Computed values

## In(NH3) + Cl channel of gas-phase InCl(NH3) dissociation
B2GP-PLYP-D3(BJ)//ωB97X-D3(BJ) results
remark: not checked against measurements
D_0: 4.56 eV

## gaseous IrFCl3⁻, triplet, anion of: trichlorofluoroiridium
B2GP-PLYP-D3(BJ)//ωB97X-D3(BJ) results
remark: the singlet is spin-contaminated, so the true gap is probably about twice this
electronic energy of the singlet state with respect to the triplet state: 0.32 eV

## magnesium aluminium oxide spinel [Fd-3m, #227], Hf substitutional on Mg
r²SCAN results
remark: the spin is unsure
number of unpaired electrons per defect of charge +2: 0.0
number of unpaired electrons per defect of charge +1: 1
number of unpaired electrons per defect of charge 0: 2
m_loc(Hf), q = +1, PAW-sphere projection: 0.57 μ_B
m_loc(Hf), q = 0, PAW-sphere projection: 1.01 μ_B

## MgAu2Ga [P63/mmc, #194], monocrystalline with (11-20) top facet, current flow along [1-100], zero surface specularity
r2SCAN + a Boltzmann size-effect model results
remark: not checked against measurements; its bulk resistivity comes from a calculation that missed its lab check
295 K resistivity of a square nanowire, 5 nm × 5 nm cross-section: 23.0 micro-ohm cm
295 K resistivity of a square nanowire, 10 nm × 10 nm cross-section: 14.9 micro-ohm cm
295 K resistivity of a square nanowire, 20 nm × 20 nm cross-section: 10.8 micro-ohm cm

## otherwise clean Si(001)-2×1 with rebonded SB steps, reaction Cl* + H* → HCl(g) (recombinative desorption) at the two atoms of the upper terrace's last dimer (Si-Cl and Si-H), 4.73 nm² cell
HSE06-D3(BJ)//r2SCAN+rVV10 results
remark: not checked against measurements; a structure isn't fully relaxed; its electronic state is in doubt; other bonds change too; the steps were kept buckled, though a level form with spins is lower in some methods
ΔE_des of the gaseous product: 0.12 eV

## β-Ga2O3 [C2/m], Te on O's site, on the O site with 3 Ga neighbours at a mean 1.91 Å, net spin 0 μB at charge +4 and 1 μB at charge +3
DD-r2SCAN results
remark: the same atoms are lower as another defect; a lower electronic state was found; one charge is never the lowest (negative U); an unsure charge correction; the host also self-traps holes; such values missed their lab check
photon energy of vertical emission on hole capture at charge +3, if radiative: 0.47 eV

## GaAs (gallium monoarsenide) [F-43m, #216], glide on (111) with slip vector 1/2[1-10], shuffle plane, n-type with a carrier density of 2×10²⁰ cm⁻³
r²SCAN results
remark: not checked against measurements
unstable stacking fault energy γ_usf with relaxation only normal to the slip plane: 1282 mJ/m²
fractional slip displacement at the energy maximum, relaxed only along the plane normal: 0.5
theoretical shear strength from the maximum slope of the γ-surface slip path, with relaxation only perpendicular to the slip plane: 10.57 GPa

## second transition state in the aqueous cleavage of the Si-As bond of Si(OH)3-AsH2 (a cluster model of arsenic-doped silicon) by HF2⁻, 3 further explicit waters, etchant at 1 mol/L, associative path; at this point: Si-As breaks
ωB97M-V/SMD//B3LYP-D4 results
WBI of the Si–As bond to the leaving group: 0.26
q_IAO(central Si): 1.90 e
IAO-derived partial atomic charge on the As being displaced: -0.62 e

## reaction Cu(acac)* + H* → Cu* + Hacac* on Al-terminated θ-CuAl2(001), Hacac: acetylacetone (enol), acac: acetylacetonate
harmonic transition-state theory on RPBE//rev-vdW-DF2 results
remark: the surface itself rearranges
log10 of the forward reaction rate per site in s⁻¹ at unit coverages and 200 °C: -0.6
log10 of the forward reaction rate per site in s⁻¹ at unit coverages and 300 °C: 1.8
log10 of the forward reaction rate per site in s⁻¹ at unit coverages and 400 °C: 3.5
log10 of the reverse rate constant in s⁻¹ at 300 °C, per site at unit coverages: 7.6

## gaseous Te(tBu)2, name: bis(tert-butyl)tellurium
binary-encounter-Bethe (BEB) theory on Hartree-Fock orbitals with an ωB97M-V threshold results
remark: not checked against measurements
electron-impact total ionization cross section (TICS) at 8 eV: 0.284 Å²
electron-impact total ionization cross section (TICS) at 10 eV: 1.24 Å²
electron-impact total ionization cross section (TICS) at 12 eV: 2.58 Å²
electron-impact total ionization cross section (TICS) at 15 eV: 4.98 Å²
electron-impact total ionization cross section (TICS) at 20 eV: 10.8 Å²
electron-impact total ionization cross section (TICS) at 30 eV: 19.1 Å²

## cyclo[CH(SiI2)CHCHCHCH]* -> cyclo[CH(SiI)CHCHCHCH]* + I* on Si-terminated NbSi2(10-12)
harmonic transition-state theory on RPBE//rev-vdW-DF2 results
remark: a bond is so stretched that an adsorbate may be little more than its pieces
log10 of the forward rate coefficient in s⁻¹ at 200 °C: 11.3
log10 of the forward rate coefficient in s⁻¹ at 300 °C: 11.4
log10 of the forward rate coefficient in s⁻¹ at 400 °C: 11.5

## α-aluminum(III) oxide, O self-interstitial, M_tot = 2 μ_B at q = +2, M_tot = 1 μ_B at q = +1
HISS + one-dimensional multiphonon theory with HSE06 coupling results
remark: the same atoms are lower as another defect; the spin is unsure; such values missed their lab check badly, and real capture can be far faster
direct MPE hole capture cross section at room temperature (initial charge +1): 2.2e-21 cm²